Computed values

## CrWN2 (space group R3m), (11-20) surface, 7.1 Å film
HISS results
remark: not the ground state
largest spin moment on one atom: 3.394 μB

## AlZnZr$_{2}$ (space group I4/mmm), (100) face, 8.6 Å thick layer
HISS results
remark: doubtful: it includes the strain energy of another functional's geometry
surface energy: 1.8 J/m²

## Sb$_{2}$SeTe$_{2}$, neutral $\mathrm{v_{Sb}}$ center (next to 2 Se and 4 Te) in a sheet, 20-atom supercell
HSE results
remark: doubtful
work function: 5.1 eV

## Ag$_{3}$Al$_{2}$Au$_{3}$ (space group P$\bar{6}$2m), (10$\bar{1}$0) face, 18.8 Å thick layer
r²SCAN results
remark: doubtful: it includes the strain energy of another functional's geometry
surface energy: 1.1 J/m²

## C$_{2}$HfNZr$_{2}$ (space group P3m1), neutral $\mathrm{O_{i}}$ center, 24-atom supercell
GGA-PBEsol results
density of states within about 0.4 eV of the Fermi level: 0.163 states/eV per atom

## NbMo6 (space group R-3m), (0001) surface, 19.1 Å film
r²SCAN results
surface energy: 3.4 J/m²

## BaLa$_{2}$O$_{6}$Ru (space group R$\bar{3}$)
HSE results
calculated widest gap near the Fermi level: 2.078 eV
calculated gap between filled and empty levels: 2.078 eV
largest spin moment on one atom: 1.408 μB

## F$_{2}$TlV (space group R$\bar{3}$m), (11$\bar{2}$0) face, 6.5 Å thick layer
HSE results
remark: doubtful
work function: 2.9 eV

## AsCs$_{2}$SbSr$_{2}$ (space group P4mm), neutral $\mathrm{Sr_{Cs}}$ center (14-fold site), 24-atom simulation cell, with respect to the elemental phases
SCAN results
remark: doubtful: it includes the strain energy of another functional's geometry
formation energy: 1.1 eV

## Co$_{2}$NiPd (space group P$\bar{6}$m2), $\mathrm{Ga_{Ni}}$ center, doped with 25% gallium
AM05 results
density of states within about 0.4 eV of the Fermi level: 1.086 states/eV per atom
spin polarisation near the Fermi level: -61.55 %
net spin moment of the cell: 16.75 μB
largest spin moment on one atom: 1.802 μB

## LaCoNiAs2 (space group I-4m2), (100) surface, 4.1 Å film
r²SCAN results
net magnetic moment: 0.0 μB per atom

## CsPo (space group P6$_{3}$/mmc), (11$\bar{2}$0) face, 6.2 Å thick layer
PET-MAD-S 1.6 (machine-learned potential) results
surface energy: 0.2 J/m²

## AlGaS$_{3}$ (space group Cmc2$_{1}$), 2D sheet, layer number N = 1
r2SCAN+D3(BJ) results
calculated band gap: 3.4 eV

## As$_{2}$B$_{5}$P$_{2}$Sb (space group R3m), $\mathrm{Bi_{As}}$ center (site 2 of 2), 1-in-6 replacement
AM05 results
remark: doubtful: it includes the strain energy of another functional's geometry
substitution energy: 2.3 eV

## Ag$_{2}$Mg$_{6}$Rh (space group P$\bar{3}$m1), neutral $\mathrm{Ag_{Mg}}$ center (next to 4 Ag, 7 Mg and 3 Rh), 36-atom simulation cell, with respect to the elemental phases
SevenNet-l3i5 (machine-learned potential) results
formation energy: 0.6 eV

## Bi$_{2}$PtSc$_{6}$ (space group P31m)
r²SCAN results
lattice constant a: 7.841 Å
lattice constant c: 3.949 Å